Within r²SCAN, MoSe2S2 (No. 148) is found to have a width of the hyperbolic range of photon energy of 0.07 eV, a chroma C* of 23, a lightness L* of 62, a redness a* of -3, a yellowness b* of 23 and a least plasma energy over polarisations of 0.14 eV.

Zr2Ir (No. 140) was studied in r2SCAN+rVV10, where its width of the hyperbolic range of photon energy equals 0.00 eV, its chroma C* equals 4, its lightness L* equals 79, its redness a* equals -2, its yellowness b* equals 3 and its least plasma energy over polarisations equals 3.46 eV.

Within r²SCAN, ThBi (No. 221) is found to have a width of the hyperbolic range of photon energy of 0.00 eV, a chroma C* of 5, a lightness L* of 78, a redness a* of -2, a yellowness b* of -5 and a least plasma energy over polarisations of 3.28 eV.

Within r²SCAN, Li2Pt (P6/mmm) is found to have a width of the hyperbolic range of photon energy of 0.43 eV, a chroma C* of 2, a lightness L* of 80, a redness a* of -2, a yellowness b* of -1 and a least plasma energy over polarisations of 3.94 eV.

Ba4PtHg3 (No. 123) was studied in r2SCAN+rVV10, where its width of the hyperbolic range of photon energy equals 0.00 eV, its chroma C* equals 4, its lightness L* equals 76, its redness a* equals -4, its yellowness b* equals -1 and its least plasma energy over polarisations equals 4.02 eV.

Within r2SCAN+rVV10, ordered Hf1.5Ti0.5NCl2 (No. 6) is found to have a width of the hyperbolic range of photon energy of 1.19 eV, a chroma C* of 7, a lightness L* of 70, a redness a* of -1, a yellowness b* of 7 and a least plasma energy over polarisations of 0.42 eV.

Within r²SCAN, Li3Ga (No. 194) is found to have a width of the hyperbolic range of photon energy of 0.00 eV, a chroma C* of 1, a lightness L* of 91, a redness a* of -1, a yellowness b* of 1 and a least plasma energy over polarisations of 5.50 eV.

Within r²SCAN, AuSb6 (R-3) is found to have a width of the hyperbolic range of photon energy of 0.00 eV, a chroma C* of 0.00, a lightness L* of 96, a redness a* of 0.00, a yellowness b* of 0.00 and a least plasma energy over polarisations of 8.41 eV.

Within r²SCAN, Li2AgBi (No. 225) is found to have a width of the hyperbolic range of photon energy of 0.00 eV, a chroma C* of 11, a lightness L* of 82, a redness a* of -7, a yellowness b* of -8 and a least plasma energy over polarisations of 4.60 eV.

Within r²SCAN, Sc6Ir7Al16 (Fm-3m) is found to have a width of the hyperbolic range of photon energy of 0.00 eV, a chroma C* of 6, a lightness L* of 72, a redness a* of -3, a yellowness b* of 5 and a least plasma energy over polarisations of 2.06 eV.

PdTe3Se2 (No. 164) was studied in r2SCAN+rVV10, where its width of the hyperbolic range of photon energy equals 0.00 eV, its chroma C* equals 1, its lightness L* equals 87, its redness a* equals 0.00, its yellowness b* equals 1 and its least plasma energy over polarisations equals 1.35 eV.

Within r²SCAN, NaPt3B (P6/mmm) is found to have a width of the hyperbolic range of photon energy of 0.00 eV, a chroma C* of 1, a lightness L* of 82, a redness a* of 1, a yellowness b* of 1 and a least plasma energy over polarisations of 5.21 eV.

Within r²SCAN, CaPd2Ge2 (P4/nmm) is found to have a width of the hyperbolic range of photon energy of 0.00 eV, a chroma C* of 16, a lightness L* of 86, a redness a* of -3, a yellowness b* of 16 and a least plasma energy over polarisations of 3.48 eV.

Within r²SCAN, MoCoB (Pnma) is found to have a width of the hyperbolic range of photon energy of 0.00 eV, a chroma C* of 4, a lightness L* of 82, a redness a* of 1, a yellowness b* of 4 and a share of sunlight that a flat surface absorbs of 38 %.

Within r2SCAN+D4, Ac2GeTe7 (No. 35) is found to have a width of the hyperbolic range of photon energy of 1.56 eV, a chroma C* of 6, a lightness L* of 67, a redness a* of 1, a yellowness b* of 6 and a least plasma energy over polarisations of 0.51 eV.

Within r²SCAN, TlHfS2 (No. 194) is found to have a width of the hyperbolic range of photon energy of 0.82 eV, a chroma C* of 4, a lightness L* of 53, a redness a* of 2, a yellowness b* of -3 and a least plasma energy over polarisations of 1.21 eV.

Li6Ir7Al16 (No. 225) was studied in r²SCAN, where its width of the hyperbolic range of photon energy equals 0.00 eV, its chroma C* equals 24, its lightness L* equals 74, its redness a* equals 4, its yellowness b* equals 24 and its least plasma energy over polarisations equals 3.25 eV.

Th4Be3C5 (No. 25) was studied in r²SCAN, where its width of the hyperbolic range of photon energy equals 0.00 eV, its chroma C* equals 8, its lightness L* equals 69, its redness a* equals 2, its yellowness b* equals 8 and its least plasma energy over polarisations equals 1.51 eV.

Within r2SCAN+rVV10, SrPtBi (No. 187) is found to have a width of the hyperbolic range of photon energy of 0.00 eV, a chroma C* of 10, a lightness L* of 67, a redness a* of -1, a yellowness b* of -10 and a least plasma energy over polarisations of 4.14 eV.

Within r2SCAN+rVV10, YTe3 (No. 63) is found to have a width of the hyperbolic range of photon energy of 1.92 eV, a chroma C* of 24, a lightness L* of 73, a redness a* of 17, a yellowness b* of 16 and a least plasma energy over polarisations of 0.62 eV.

Li2MgGa3 (No. 141) was studied in r²SCAN, where its width of the hyperbolic range of photon energy equals 0.00 eV, its chroma C* equals 2, its lightness L* equals 87, its redness a* equals -1, its yellowness b* equals -1 and its least plasma energy over polarisations equals 3.68 eV.

CaN2 (No. 139) was studied in r2SCAN+rVV10, where its width of the hyperbolic range of photon energy equals 0.35 eV.

LuBiTe (No. 129) was studied in r2SCAN+rVV10, where its width of the hyperbolic range of photon energy equals 1.38 eV, its chroma C* equals 11, its lightness L* equals 64, its redness a* equals 9, its yellowness b* equals -8 and its least plasma energy over polarisations equals 1.23 eV.

Mg2PdP (No. 225) was studied in r²SCAN, where its width of the hyperbolic range of photon energy equals 0.00 eV, its chroma C* equals 3, its lightness L* equals 82, its redness a* equals -3, its yellowness b* equals 1 and its least plasma energy over polarisations equals 6.88 eV.

IrTe (P63/mmc) was studied in r2SCAN+rVV10, where its width of the hyperbolic range of photon energy equals 0.00 eV, its chroma C* equals 9, its lightness L* equals 82, its redness a* equals -2, its yellowness b* equals 9 and its least plasma energy over polarisations equals 5.68 eV.

Within r²SCAN, L12 ZrAl3 (Pm-3m) is found to have a width of the hyperbolic range of photon energy of 0.00 eV, a chroma C* of 3, a lightness L* of 73, a redness a* of 1, a yellowness b* of -3 and a least plasma energy over polarisations of 6.80 eV.

CaInN (No. 129) was studied in r2SCAN+rVV10, where its width of the hyperbolic range of photon energy equals 1.47 eV, its chroma C* equals 8, its lightness L* equals 67, its redness a* equals -1, its yellowness b* equals 8 and its least plasma energy over polarisations equals 1.32 eV.

Within r2SCAN+rVV10, BiTaSe2 (No. 187) is found to have a width of the hyperbolic range of photon energy of 0.46 eV, a chroma C* of 13, a lightness L* of 65, a redness a* of 7, a yellowness b* of -10 and a least plasma energy over polarisations of 1.79 eV.

C11b MoSi2 was studied in r²SCAN, where its width of the hyperbolic range of photon energy equals 0.00 eV, its chroma C* equals 6, its lightness L* equals 74, its redness a* equals 0.00, its yellowness b* equals -6 and its least plasma energy over polarisations equals 2.14 eV.

Ca4In2N (No. 65) was studied in r2SCAN+rVV10, where its width of the hyperbolic range of photon energy equals 0.19 eV, its chroma C* equals 3, its lightness L* equals 74, its redness a* equals -1, its yellowness b* equals 3 and its least plasma energy over polarisations equals 1.96 eV.

ZnInN (No. 129) was studied in r2SCAN+rVV10, where its width of the hyperbolic range of photon energy equals 1.06 eV, its chroma C* equals 8, its lightness L* equals 71, its redness a* equals 6, its yellowness b* equals 5 and its least plasma energy over polarisations equals 1.32 eV.

Lu2RuCF2 (No. 71) was studied in r2SCAN+rVV10, where its width of the hyperbolic range of photon energy equals 1.26 eV, its chroma C* equals 2, its lightness L* equals 67, its redness a* equals 0.00, its yellowness b* equals 2 and its least plasma energy over polarisations equals 0.39 eV.